Calculations on NaCl-type stannous telluride with PET-MAD-S 1.6 (machine-learned potential) yield an E − E(I4/mmm) of -25.78 meV atom⁻¹.